LaPt₃As (I4mm, tetragonal) by r²SCAN → nearest-neighbour Pt–As distance 2.40 Å, nearest-neighbour La–Pt distance 3.06 Å
PdAu₄In (C2/m, monoclinic) by r²SCAN → computed E_g^SOC 0.00 eV
AgCd₃Zr₃F₂₀ (P6₃/m, hexagonal) by r²SCAN → formation enthalpy -3.22 eV/atom
Rb2TiSb2 (Ibam) by r2SCAN with spin–orbit coupling → valence-band spin splitting 0.00 meV, valence-band spin-splitting coefficient α 0.00 eV Å, spin-orbit-induced spin splitting in the conduction band 0.00 meV, conduction-band spin-splitting constant α 0.00 eV Å
AgCoPdO₄ (Imma, orthorhombic) by r2SCAN+U → nearest-neighbour Co–O distance 1.92 Å, nearest-neighbour Pd–O distance 2.04 Å, nearest-neighbour Ag–O distance 2.15 Å
Rb3K5Cl8 (R-3m) by r2SCAN+rVV10 → average QTAIM charge of Rb 0.85 e, average QTAIM charge of K 0.85 e, average QTAIM charge of Cl -0.85 e
Zr₂NiRuBi₂ (I4̄2d, tetragonal) by r²SCAN → average electron effective mass 0.73 m_0
BaCu₂S₂ (Pnma, orthorhombic) by r²SCAN → C44 37.0 GPa, C55 29.4 GPa, C66 45.9 GPa
La₂MnPd₃Ge₄ (P4̄m2, tetragonal) by r²SCAN → La 5d partial density of states at the Fermi level per eV per La atom 0.49, La 4f partial density of states at the Fermi level per eV per La atom 0.084, Mn 3d partial density of states at the Fermi level per eV per Mn atom 0.42, Pd 4d partial density of states at the Fermi level per eV per Pd atom 0.24, Ge 4s partial density of states at the Fermi level per eV per Ge atom 0.047, Ge 4p partial density of states at the Fermi level per eV per Ge atom 0.36
Nb₂S₂ICl (Imm2, orthorhombic) by r²SCAN → hole mass along the a-axis 1.2 m_0, m_h* along b 4.4 m_0, m*_h,∥c 8.5 m_0
ZrTi₃N₄ (Cmmm, orthorhombic) by r²SCAN → mean Zr Bader volume 10.5 Å3, mean Ti Bader volume 8.0 Å3, mean N Bader volume 11.7 Å3
CaCd3O4 (Cmmm) by r²SCAN → average electron effective mass 0.21 m_0